Simulation summary

MACE-MPA-0 (machine-learned potential) run on Cu₃Ni₄Ge₂ (copper nickel germanide) [P3̄m1, No. 164] finished: compression modulus = 162 GPa
PBEsol run on Pd2AlSn3 [Pn-3m] finished: compression modulus = 98 GPa
PET-OMAD-S (machine-learned potential) run on LiIn2SbTe2 [I-4m2] finished: compression modulus = 28 GPa
MACE-MPA-0 (machine-learned potential) run on Sr₂PtCo₃ intermetallic [R3̄m, No. 166] finished: compression modulus = 86 GPa
AFQMC run on antifluorite dimagnesium carbide finished: compression modulus = 95 GPa [lab value: bulk modulus = 87 GPa (cubic)]
PBEsol run on aluminum vanadate (AlVO₄) [F4̄3m, No. 216] finished: compression modulus = 100 GPa
HSE06 run on YPtPdIn intermetallic [F4̄3m, No. 216] finished: compression modulus = 120 GPa
PET-OMat-S (machine-learned potential) run on Nb₂PtNi intermetallic [P4/mmm, No. 123] finished: compression modulus = 201 GPa
PET-OMat-S (machine-learned potential) run on Ca3 La3 Pd2 Pt1 Rh3 [C2, No. 5] finished: compression modulus = 62 GPa
PBEsol run on CsK₃Cl₄ (cesium potassium chloride) [Cmmm, No. 65] finished: compression modulus = 17 GPa
PBEsol run on Gd1 O4 Sb1 [P2/c, No. 13] finished: compression modulus = 130 GPa
PBEsol run on HfCo₂Ag intermetallic [P4/mmm, No. 123] finished: compression modulus = 187 GPa